Compound; Space group; Functional; Result
lithium cadmium chloride LiCdCl₃; C2/m; r2SCAN meta-GGA; magnetic moment per atom 0.00 μ_B/atom
titanium vanadium oxide Ti₂VO₅; C2/c; PET-OMat corrected by r2SCAN, by classical dynamics at 300 K; linear CTE at 300 K (MD, DFT-corrected potential) 8.2 ppm/K